Q: What does HSE06 give for cubic WMn$_4$Al (space group F$\bar{4}$3m) (remark: doubtful; without LO-TO splitting)?
A: The highest phonon wavenumber at q = 0 (without LO–TO splitting) is 434 cm-1.

Task: estimate the LAK result for argyrodite Li$_6$PS$_5$Cl.
Answer: cell volume per atom 20.6 Å³/atom

Q: What does rSCAN give for tetragonal HfNi$_2$As$_2$ (space group I4/mmm)?
A: The electronic density of states near the Fermi level (within about 0.2 eV) is 0.503 states/eV per atom.

Task: estimate the SevenNet-0+D3(BJ) (machine-learned potential) result for rhombohedral cadmium metastannate (space group R$\bar{3}$c).
Answer: cell volume per atom 12.6 Å³/atom

Task: estimate the WC result for hexagonal Hf$_3$PdCu$_2$Zn$_3$ (space group P$\bar{6}$2m) (remark: doubtful: it includes the strain energy of another functional's geometry).
Answer: ΔE$_f$ -0.33 eV atom⁻¹

Task: estimate the HSEsol+SOC result for Pd6AuCu2Sn3 (space group Pmmm) (-2.25% biaxial strain in the (010) plane, other dimensions held).
Answer: electronic density of states near the Fermi level (within about 0.4 eV) 0.346 states/eV per atom

Task: estimate the SOGGA result for rhombohedral barium hexafluororhodate(IV) (space group R$\bar{3}$m) (remark: doubtful: it includes the strain energy of another functional's geometry).
Answer: ΔE$_f$ -2.46 eV atom⁻¹

Task: estimate the MN15-L result for tetragonal tungsten carbide (space group P4/nmm) ((100) in-plane biaxial strain of +2.25%, no out-of-plane cell relaxation).
Answer: electronic density of states near the Fermi level (within about 0.2 eV) 0.479 states/eV per atom and avg. Fermi velocity v$_F$ 7.315 10⁵ m/s